Calculated properties

reaction Al(N(CH3)2)2(MeCp)* → Al(N(CH3)2)(MeCp)* + N(CH3)2* on Al-terminated D023-ZrAl3(110) by rev-vdW-DF2 → Al-N bond length in the transition state (breaking bond) 2.89 Å, magnitude of the TS imaginary frequency with the slab atoms held fixed 110 1/cm, net Bader charge of the adsorbate at the transition state -1.39 e, zero-point vibrational energy correction to the forward reaction barrier -0.05 eV